HSE06 ΔSCF on r2SCAN+rVV10 geometries run on amorphous HfO2 surface at a coverage of 6.7 OH per nm², C atom (bonded to 3 H and C) of intact adsorbed EtSH, coverage 0.84 per nm² (remark: its lab check passed, but had no case like this; one small patch, and a learned potential made the glass) finished: core-level C 1s binding energy (from the vacuum level of the adsorbate-free surface, calibrated to one measured line) = 289.76 eV
r2SCAN ΔSCF on r2SCAN+rVV10 geometries run on Ru(0001) with a quarter monolayer of atomic oxygen adsorbed at hcp hollows in a (2×2) arrangement, C atom (bonded to 2 H, C and Ru) of intact adsorbed RuCpEt(CO)2, coverage 0.99 per nm² (remark: its lab check passed, but had no case like this; at best metastable, as a reacted form is lower) finished: core-level C 1s binding energy (from the Fermi level, calibrated to one measured line) = 283.42 eV
r2SCAN ΔSCF on r2SCAN+rVV10 geometries run on non-crystalline SiO2 carrying 4.1 Si-CH3 terminations per nm² of surface, surface C atom (bonded to 3 H, and to B of the adsorbate; 1.2 Å above the adsorbate-free surface's top heavy atom) beside reacted BCl3 (split into CH3BCl2 (with CH3 from the slab, with no bond to the surface) and Cl (on Si)), coverage 0.69 per nm² (remark: its lab check passed, but had no case like this; one small patch, and a learned potential made the glass; other products may be lower) finished: core-level C 1s binding energy (from the vacuum level of the adsorbate-free surface, calibrated to one measured line) = 289.47 eV
HSE06 ΔSCF on r2SCAN+rVV10 geometries run on clean Si(100)-p(2×2) with buckled dimers, C atom (bonded to 3 H and Al, and to Si of the surface) of intact adsorbed AlHMe2, coverage 0.85 per nm² (remark: its lab check passed, but had no case like this; at best metastable, as a reacted form is lower) finished: core-level C 1s binding energy (from the vacuum level of the adsorbate-free surface, calibrated to one measured line) = 290.27 eV
PBEsol ΔSCF on r2SCAN+rVV10 geometries run on surface-hydroxylated m-ZrO2(-111) (4.5 OH_br/nm²), C atom (bonded to 3 H and C; one of 2 alike) of intact adsorbed acetylacetone (enol), coverage 0.75 per nm² (remark: its lab check passed, but had no case like this; at best metastable, as a reacted form is lower; a bond of the surface opens) finished: core-level C 1s binding energy (from the vacuum level of the adsorbate-free surface, calibrated to one measured line) = 289.74 eV
HSE06 ΔSCF on r2SCAN+rVV10 geometries run on bare a-InGaZnO4, C atom (in C6H18N3Si; bonded to 3 H and N; C-N 1.45 Å; one of 5 alike) of reacted SiH(NMe2)3 (split into C6H18N3Si (on O and Zn) and H (on Ga)), coverage 0.86 per nm² (remark: its lab check passed, but had no case like this; one small patch, and a learned potential made the glass; other products may be lower) finished: core-level C 1s binding energy (from the vacuum level of the adsorbate-free surface, calibrated to one measured line) = 291.86 eV
r2SCAN ΔSCF run on TiN(111)/o-Hf0.5Zr0.5O2/TiN(111) capacitor with 5.6 excess O atoms/nm², added C atom (bonded to 3 Ti at 2.08 to 2.21 Å and 2 Hf at 2.12 to 2.24 Å; 1.4 Å outside the electrode's outer plane that the polarization points towards) at C on O's site (1.4 Å outside the electrode's outer plane that the polarization points towards) in a stack (remark: atoms' shifts narrowly missed their lab check; one small model of the interface; the oxide has a head-to-head domain wall; the oxide's binding energies are probably too high) finished: core-level C 1s binding energy (from the Fermi level, calibrated to one measured line) = 282.13 eV
PBEsol ΔSCF on r2SCAN+rVV10 geometries run on β-Si3N4(0001) surface with 6.0 NH2 and 6.0 NH groups per nm², C atom (in C2H6Ga; bonded to 3 H and Ga; one of 2 alike) of the adsorbed product of the step N-H* + GaMe3 → N-GaMe2* + CH4, coverage 0.67 per nm² (remark: its lab check passed, but had no case like this; the product may have lower forms) finished: core-level C 1s binding energy (from the vacuum level of the adsorbate-free surface, calibrated to one measured line) = 288.52 eV
HSE06 ΔSCF on r2SCAN+rVV10 geometries run on gaseous pentamethylcyclopentadiene (C5Me5H), C atom (bonded to 3 C; C-C 1.35 to 1.51 Å; one of 2 alike), isolated molecule finished: core-level C 1s binding energy (from the vacuum level, calibrated to one measured line) = 289.31 eV, core-level C 1s binding-energy shift (relative to C bonded to 4 H in gaseous CH4) = -1.53 eV
r2SCAN ΔSCF on r2SCAN+rVV10 geometries run on Mo(110) surface with a 1/2 ML (2×1) oxygen overlayer in threefold sites, C atom (in C6H8Ru; bonded to H, 2 C and Ru; one of 4 alike) of reacted (benzene)(1,3-cyclohexadiene)ruthenium (split into C6H8Ru (on Mo and O) and C6H6 (with no bond to the surface)), coverage 0.89 per nm² (remark: its lab check passed, but had no case like this; other products may be lower) finished: core-level C 1s binding energy (from the Fermi level, calibrated to one measured line) = 284.26 eV
r2SCAN ΔSCF on r2SCAN+rVV10 geometries run on uncovered (110) face of tungsten, C atom (in CH3; bonded to 3 H, and to 3 W of the surface) of the adsorbed product of the step SiMe3* → SiMe2* + Me* (earlier: SiMe3(NMe2) dissociates at its bond to NMe2), coverage 0.88 per nm² (remark: its lab check passed, but had no case like this; the product may have lower forms) finished: core-level C 1s binding energy (from the Fermi level, calibrated to one measured line) = 284.54 eV
PBEsol ΔSCF on r2SCAN+rVV10 geometries run on Ir(111), with a quarter layer of O in fcc hollows (2×2), C atom (in CH3Zn; bonded to 3 H and Zn) of reacted ZnMe2 (split into CH3Zn (on Ir) and CH3 (on Ir)), coverage 0.98 per nm² (remark: its lab check passed, but had no case like this; other products may be lower) finished: core-level C 1s binding energy (from the Fermi level, calibrated to one measured line) = 282.79 eV
HSE06 ΔSCF on r2SCAN+rVV10 geometries run on GaN(10-10) with 1 ML of NH2 on Ga and 1 ML of H on N (1 ML = one per top-layer atom of that element), C atom (in C6H6N; bonded to H and 2 C; one of 5 alike) of the adsorbed product of the step NH2* + aniline → NHPh* + NH3, coverage 1.01 per nm² (remark: its lab check passed, but had no case like this; the product may have lower forms) finished: core-level C 1s binding energy (from the vacuum level of the adsorbate-free surface, calibrated to one measured line) = 288.28 eV
PBEsol ΔSCF on r2SCAN+rVV10 geometries run on F-terminated amorphous Al2O3 (7.2 F nm⁻²), C atom (bonded to 3 H and C) of intact adsorbed acetic acid, coverage 0.90 per nm² (remark: its lab check passed, but had no case like this; one small patch, and a learned potential made the glass; the surface is metastable, as it has a lower form) finished: core-level C 1s binding energy (from the vacuum level of the adsorbate-free surface, calibrated to one measured line) = 292.59 eV
r2SCAN ΔSCF on r2SCAN+rVV10 geometries run on pristine (010) facet of Pnma NiSi (smallest lattice constant b), C atom (bonded to 2 C and N; one of 2 alike) of intact adsorbed benzotriazole, coverage 0.89 per nm² (remark: its lab check passed, but had no case like this; the thin slab distorts; the surface is metastable, as it has a lower form) finished: core-level C 1s binding energy (from the Fermi level, calibrated to one measured line) = 285.53 eV
r2SCAN ΔSCF on r2SCAN+rVV10 geometries run on bare AlN(10-10), C atom (bonded to H and 2 O, and to N of the surface) of intact adsorbed HCOOH, coverage 1.08 per nm² (remark: its lab check passed, but had no case like this; at best metastable, as a reacted form is lower) finished: core-level C 1s binding energy (from the vacuum level of the adsorbate-free surface, calibrated to one measured line) = 292.62 eV
HSE06 ΔSCF on r2SCAN+rVV10 geometries run on bare diamond(100), with symmetric dimers (2×1), surface C atom (bonded to 4 C; 1.7 Å below the surface's top heavy atom; one of 8 alike) finished: core-level C 1s binding energy (from the vacuum level, calibrated to one measured line) = 290.60 eV
RPBE ΔSCF on r2SCAN+rVV10 geometries run on Si-terminated bare CoSi2(111) surface (outermost trilayer Si-Co-Si), C atom (in C2CoNO3; bonded to O and Co; one of 2 alike) of reacted Co(CO)3(NO) (split into C2CoNO3 (on Co and Si) and CO (on Co)), coverage 0.91 per nm² (remark: its lab check passed, but had no case like this; other products may be lower) finished: core-level C 1s binding energy (from the Fermi level, calibrated to one measured line) = 286.18 eV
r2SCAN ΔSCF on r2SCAN+rVV10 geometries run on hydroxylated anatase TiO2(001), with 4.7 terminal OH per nm², C atom (in C6H15O3Ti; bonded to H, O and 2 C; one of 2 alike) of the adsorbed product of the step O-Ti(OiPr)3* + H2O → O-Ti(OH)(OiPr)2* + iPrOH (earlier: Ti(OiPr)4 binds at O-H and loses OiPr as iPrOH), coverage 0.78 per nm² (remark: its lab check passed, but had no case like this; the real surface's full reconstruction is left out; the product may have lower forms) finished: core-level C 1s binding energy (from the vacuum level of the adsorbate-free surface, calibrated to one measured line) = 291.55 eV
HSE06 ΔSCF on r2SCAN+rVV10 geometries run on gaseous bis(ethylcyclopentadienyl)magnesium (Mg(EtCp)2), C atom (bonded to H, 2 C and Mg; C-C 1.42 Å, C-Mg 2.32 Å; one of 4 alike), isolated molecule (remark: its lab check passed, but lacked some of these elements) finished: core-level C 1s binding energy (from the vacuum level, calibrated to one measured line) = 289.67 eV, core-level C 1s binding-energy shift (relative to C bonded to 4 H in gaseous CH4) = -1.17 eV